With r²SCAN on HSE06 geometries, we obtain for a defect pair of Ti incorporated on the Hf sublattice and La incorporated on the Zr sublattice in Hf1 O4 Zr1 [Pc, #7] (polar orthorhombic phase, Hf and Zr in alternate (001) planes, charge 0, spin 1/2, about C1 symmetry, nucleus: O with 1 Ti at 1.92 Å, 1 O at 2.13 Å, 1 Zr at 2.13 Å and 1 La at 2.39 Å, 2.13 Å from the atom with the most spin) (remark: a lower, rearranged state exists; in a test radical the isotropic part was over 25% off the all-electron value) a ¹⁷O isotropic hyperfine coupling constant of -71.5 MHz and an axial component of the ¹⁷O hyperfine tensor, (A∥ − A<sub>iso</sub>)/2 of -63.2 MHz.